DFT results

| Crystal | Symmetry | Case | Functional | Remark | Result |
|---|---|---|---|---|---|
| ZrTaC₂ | R3̄m | - | DFT-PBE | - | electronic density of states near the Fermi level (within about 0.4 eV) 0.278 states/eV per atom |
| MnCoSb₄ | P2/m | - | DFT-PBEsol | - | average volume per atom 20.2 Å³ per atom |
| SnSi₃C₂Ge₂ | P3m1 | - | r2SCAN+SOC | - | electronic density of states near the Fermi level (within about 0.4 eV) 0.095 states/eV per atom |
| PZT 50/50 | Amm2 | (0 1 0) facet, 8.0 Å slab | DFT (LDA) | - | ionisation energy 5.73 eV |
| CoAl2 | I4/mmm | - | EAM (force field) | doubtful: it relaxed to a cell whose proportions differ from the given one's by over 8% | min. optical phonon freq. at Γ (imag. as negative) 192.3 cm⁻¹ |
| selenium monosulfide | P4/mmm | - | AM05 | - | electronic density of states near the Fermi level (within about 0.4 eV) 0.507 states/eV per atom |
| monoclinic silver telluride | - | (0 1 0) facet, 6.8 Å slab | r2SCAN+D4 | - | CBM depth below vacuum 4.04 eV |
| IrCo₂ | P3̄m1 | with -0.8% equibiaxial strain applied parallel to (0001) | DFT-PBEsol | - | cell length a 2.589 Å; unit-cell edge length c 12.20 Å |